DFT results

orthorhombic europium iron oxide (EuFeO3) in Pnma, (100) facet, 5.3 Å thick film by PET-OMat-S (machine-learned potential) (remark: not the ground state) → surface energy 0.8 J/m2
tetragonal Hf-Ta-Ag compound HfTaAg in P4/nmm, (001) facet, 9.6 Å thick film by r²SCAN → surface energy 3.5 J/m2
rhombohedral barium platinum aluminum phosphide (Ba2Pt6AlP) in R-3m, (11-20) facet, 9.8 Å thick film by r²SCAN → surface energy 1.1 J/m2
orthorhombic Ta-Pd compound Ta3Pd in Cmmm, (100) facet, 6.9 Å thick film by r²SCAN → surface energy 2.8 J/m2